Computed values

Within PET-OMAD-S (machine-learned potential), Ba2MgB2O6 (R-3m) is found to have a lowest optical phonon at the zone centre (negative if imaginary) of 74.41 cm⁻¹. D022 TaAl3 (I4/mmm) (-1.5% (100) biaxial strain) was studied in DFT (PBEsol) (remark: without LO-TO splitting), where its top optical phonon equals 369 cm⁻¹. Within DFT (PBEsol), RbSbTe2 (R-3m) (remark: without LO-TO splitting) is found to have a top optical phonon of 154 cm⁻¹. Within DFT (r2SCAN), BaCaCuAl (R3m) (using the BaCaCuGa cell parameters) is found to have a resistivity at 300 K of 71.7 μΩ cm. Within rSCAN, SnSe (P3m1) is found to have a density of states within about 0.2 eV of the Fermi level of 0.038 states/eV per atom. Within DFT (r2SCAN), Fr2Mn2BrCl5 (Amm2) (+2.4% uniaxial strain along [100]) (remark: not the ground state) is found to have a volume of 31.3 Å³ per atom. Cd3Zn3SeTe5 (P3m1) (+3% strain along [0001], no Poisson relaxation) was studied in DFT (PBEsol) (remark: without LO-TO splitting), where its top optical phonon equals 204 cm⁻¹. Within SevenNet-0+D3(BJ) (machine-learned potential), CaO3 (Aea2) is found to have an energy of formation of -1.52 eV per atom.